Simulation summary

formula, space group, case, method, remark, result
tetragonal ScPd2Cu, P4/mmm, "Co_Cu center, 1-in-8 replacement", r²SCAN, doubtful, D(E) averaged from about 0.4 eV below to about 0.4 eV above EF 0.170 states/eV per atom
Ti3FeIr2, P4/mmm, -, HSE, -, D(E) averaged from about 0.4 eV below to about 0.4 eV above EF 0.409 states/eV per atom
trigonal TaSi2, P3212, "Pd_Ta center, 1-in-9 replacement", r²SCAN, "doubtful: the average over energy may be far from the value at the Fermi level itself, and can even change the other way", D(E) averaged from about 0.4 eV below to about 0.4 eV above EF 0.284 states/eV per atom
cubic Co3Sn7, Im-3m, "Sb_Sn center (7-fold site), 1-in-28 replacement", r2SCAN+SOC, -, D(E) averaged from about 0.4 eV below to about 0.4 eV above EF 0.450 states/eV per atom
CsCl-type RhIn, Pm-3m, "Ta_Rh center, doped with 12.5% tantalum", OFR2, -, D(E) averaged from about 0.4 eV below to about 0.4 eV above EF 0.643 states/eV per atom
cubic MgZrAuAg, F-43m, "neutral V_Zr center, periodic cell with 32 atoms", OFR2, -, D(E) averaged from about 0.4 eV below to about 0.4 eV above EF 0.562 states/eV per atom
trigonal Ru4IrNi2, P3m1, "Pt_Ru center (site 5 of 8), doped with 4.17% platinum", HSE, -, D(E) averaged from about 0.4 eV below to about 0.4 eV above EF 0.693 states/eV per atom
HfPd3Ga2, P-3m1, "Li substituting for Pd (next to 7 Ga, 1 Hf and 6 Pd), 1 in 18", HSEsol, -, D(E) averaged from about 0.4 eV below to about 0.4 eV above EF 0.343 states/eV per atom
tetragonal Sr3CaAg4, P4/mmm, "neutral V_Sr center (site 2 of 3), periodic cell with 32 atoms", r2SCAN+SOC, -, D(E) averaged from about 0.4 eV below to about 0.4 eV above EF 0.639 states/eV per atom
Ba2LaTi3O9, P2/m, -, GGA-PBEsol, -, D(E) averaged from about 0.4 eV below to about 0.4 eV above EF 0.219 states/eV per atom
tetragonal Ti2FeIr2CuAl2, P-4m2, "Au_Cu center, 1-in-4 replacement", GGA-PBEsol, -, D(E) averaged from about 0.4 eV below to about 0.4 eV above EF 0.528 states/eV per atom; spin polarization near EF 25.79 %; M_tot per cell 1.495 μB; largest local magnetic moment (spin contribution) 0.530 μB
tetragonal WPt6In, P4/mmm, "neutral Pt_W center, periodic cell with 32 atoms", r²SCAN, -, D(E) averaged from about 0.4 eV below to about 0.4 eV above EF 0.566 states/eV per atom
CuAl2-type FeSn2, -, "Ti_Fe center, doped with 25% titanium", r²SCAN, not the ground state; doubtful, D(E) averaged from about 0.4 eV below to about 0.4 eV above EF 0.530 states/eV per atom; spin polarization near EF -17.84 %; M_tot per cell 5.175 μB; largest local magnetic moment (spin contribution) 2.639 μB
hexagonal NbMo2N3, P6322, -, r²SCAN, -, D(E) averaged from about 0.4 eV below to about 0.4 eV above EF 0.441 states/eV per atom
Sc4MoAl3, I4/mmm, "neutral Al vacancy (8-fold site), 32-atom cell", GGA-PBEsol, -, D(E) averaged from about 0.4 eV below to about 0.4 eV above EF 0.705 states/eV per atom
hexagonal NbC, P-6m2, -, HSE12, -, D(E) averaged from about 0.4 eV below to about 0.4 eV above EF 0.569 states/eV per atom
triclinic SnGe3, P-1, "In_Sn center (next to 2 Ge and 2 Sn), 1-in-8 replacement", GGA-PBEsol, -, D(E) averaged from about 0.4 eV below to about 0.4 eV above EF 0.124 states/eV per atom
MgVRuCo, F-43m, "neutral Mg-on-Co antisite, 32-atom cell", GGA-PBEsol, "doubtful: the average over energy may be far from the value at the Fermi level itself, and can even change the other way", D(E) averaged from about 0.4 eV below to about 0.4 eV above EF 0.526 states/eV per atom
monoclinic Au8Al, C2/m, "neutral V_Au center (site 3 of 3), periodic cell with 27 atoms", GGA-PBEsol, -, D(E) averaged from about 0.4 eV below to about 0.4 eV above EF 0.317 states/eV per atom
D03 Fe3Ga, Fm-3m, "Hg_Ga center, 1-in-8 replacement", r²SCAN, -, D(E) averaged from about 0.4 eV below to about 0.4 eV above EF 0.747 states/eV per atom; spin polarization near EF -55.96 %; M_tot per cell 62.3 μB; largest local magnetic moment (spin contribution) 2.770 μB
monoclinic La4BiAs2, P21/m, "Al_As center, 1-in-8 replacement", HSE, -, D(E) averaged from about 0.4 eV below to about 0.4 eV above EF 0.616 states/eV per atom
trigonal Ti4V2C3N3, P3m1, -, TM, -, D(E) averaged from about 0.4 eV below to about 0.4 eV above EF 0.435 states/eV per atom
tetragonal MgPd2Zn, I4/mmm, "neutral Pd_Zn center, periodic cell with 32 atoms", v2-sregTM, -, D(E) averaged from about 0.4 eV below to about 0.4 eV above EF 0.250 states/eV per atom
GeSi11C2, Cm, -, GGA-PBEsol, -, D(E) averaged from about 0.4 eV below to about 0.4 eV above EF 0.077 states/eV per atom